Calculated properties

1. 4H-SiC, complex of C on the Si site and a native C interstitial, 4H polytype, charge +1, Cs symmetry, local vibrational mode: the 5th highest of 7, mostly of atoms other than the defect's C and C, in a phonon gap: DFT (r2SCAN) (remark: its lab check passed, but had no case like this) harmonic wavenumber 720 cm^-1
2. Si(001)-2×1 without spectator adsorbates, band of the Si-H stretch of SiH bonded to three Si (2 modes per cell) at the reacting site before the step H* + H* → H2(g) (at the two atoms of one dimer (Si-H and Si-H)), in-plane cell area of 2.4 nm²: r²SCAN+rVV10 harmonic freq. (intensity-weighted avg.) 2165 cm^-1, 0→1 transition wavenumber (Morse oscillator estimate) 2085 cm^-1, harmonic band position after H → D exchange 1558 cm^-1
3. OH-terminated α-cristobalite SiO₂(101) with 4.9 single Si-OH groups per nm², band of the Hf-Cl stretch of Cl bonded to Hf (one mode per cell) at the reacting site after the step O-HfCl3* + NH3 → O-HfCl2(NH2)* + HCl (earlier: HfCl4 binds at O-H and loses Cl as HCl), in-plane cell area of 1.6 nm²: DFT (PBEsol) (remark: such values missed their lab check in r2SCAN+rVV10; the product may have lower forms; less sure, as it couples to atoms that were held) harmonic wavenumber 371 cm^-1
4. gaseous PH2Cl⁻, doublet, anion of: chlorophosphine: ωB97X-D3(BJ) harmonic frequency ω_1 (of 6 modes, lowest first) 171 cm^-1, harmonic frequency ω_2 (of 6 modes, lowest first) 353 cm^-1, harmonic frequency ω_3 (of 6 modes, lowest first) 415 cm^-1, harmonic frequency ω_4 (of 6 modes, lowest first) 1119 cm^-1, harmonic frequency ω_5 (of 6 modes, lowest first) 2431 cm^-1, harmonic frequency ω_6 (of 6 modes, lowest first) 2438 cm^-1